First-principles data

AgIO3 (Pnma)
functional: DFT-HSE06
calculated smallest valence-to-conduction band separation at the same k-point: 3.55 eV
experiment: AgIO3 (Pca21): band gap 3.4 eV (approximate value)

NbCs2SCl5 (I4mm)
functional: DFT-PBE
calculated smallest valence-to-conduction band separation at the same k-point: 2.03 eV

Ba2CdB2O6 (C2/m)
functional: DFT-r2SCAN
calculated smallest valence-to-conduction band separation at the same k-point: 3.97 eV

Be4MgTeSe4 (P2_1)
functional: HSEsol
calculated smallest valence-to-conduction band separation at the same k-point: 3.99 eV
calculated electronic band gap Eg with SOC included: 3.53 eV
E_compound − E_competing phases: 61 meV atom⁻¹

Be2PN3 (Cmc21)
functional: DFT-r2SCAN
calculated smallest valence-to-conduction band separation at the same k-point: 4.31 eV

bismuth copper iodide (BiCuI4) (Imma)
functional: DFT-HSE06
calculated smallest valence-to-conduction band separation at the same k-point: 2.64 eV
volumetric mass density: 4.62 g/cc
E_compound − E_competing phases: 55 meV atom⁻¹

AlU3O6(OH)6 (R-3)
functional: DFT-r2SCAN
calculated smallest valence-to-conduction band separation at the same k-point: 1.61 eV

MnBe4N4F (I-4)
functional: DFT-HSE06
calculated smallest valence-to-conduction band separation at the same k-point: 2.97 eV